Computed values

[transition-state theory on r2SCAN+rVV10] bare TiN(100), Mo(CO)6 adsorbed on a full inhibitor layer of pyrrole (bound by pyrrole → C4H4N* + ½ H2; 3.9 per nm²), 1.78 nm² cell (remark: not checked against measurements; the inhibitors move aside, over an unknown barrier; with estimated vibrations): activation energy for molecular desorption from the Arrhenius equation at 250 °C = 0.67 eV, log10 of the frequency factor for molecular desorption in s⁻¹ at 250 °C = 18.9, log10 of the molecular desorption rate constant in s⁻¹ at 150 °C = 10.9, log10 of the molecular desorption rate constant in s⁻¹ at 250 °C = 12.4
[transition-state theory on optB88-vdW//r2SCAN+rVV10] clean copper (111) surface, (tert-butylimido)tris(dimethylamido)tantalum adsorbed on a full inhibitor layer of aniline (bound by aniline → C6H6N* + ½ H2; 5.4 per nm²), less one molecule per cell,, 1.48 nm² cell, gas at 10 Pa (remark: not checked against measurements; with estimated vibrations): log10(equilibrium coverage) of the molecularly adsorbed species at 250 °C, as a fraction of sites and with reactions neglected = -7.9
[transition-state theory on r2SCAN+rVV10] amorphous HfO2 film surface with an areal OH density of 6.7/nm², reaction OH* + BuSH → SBu* + H2O (BuSH = butanethiol), 1.19 nm² cell, gas at 10 Pa (remark: this method missed its lab check on sticking probabilities; one patch of a glass that a learned potential made): Arrhenius activation energy at 250 °C, relative to the adsorbed state = 0.51 eV, log10[k(250 °C)/s⁻¹] for the adsorbed precursor state reacting = 7.7, log10(k_rev/s⁻¹) at 250 °C = 8.9, lg of the reactive collision probability at the surface at 250 °C = -1.7
[transition-state theory on r2SCAN+rVV10] amorphous SiO2 film surface with an areal OH density of 4.1/nm², reaction O-[C3H9Si]* + Mn(iPr-amd)2 → O-Mn(iPr-amd)* + [C3H9Si]iPr-amd (Mn(iPr-amd)2 = bis(N,N'-diisopropylacetamidinato)manganese) at a full inhibitor layer of (dimethylamino)trimethylsilane (bound by SiMe3(NMe2) + H* → SiC3H9* + C2H7N; 2.8 per nm²), less one molecule per cell,, 1.45 nm² cell, gas at 10 Pa (remark: not checked against measurements; a higher saddle may lie on the way; an unconfirmed saddle; crowded by its periodic images; one patch of a glass that a learned potential made; the slab has a lower form; with estimated vibrations): log10 of the net rate per site in s⁻¹ at 150 °C, ignoring competing reactions = -31.2, log10 of the net rate per site in s⁻¹ at 250 °C, ignoring competing reactions = -26.4, log10 of the net rate per site in s⁻¹ at 350 °C, ignoring competing reactions = -23.1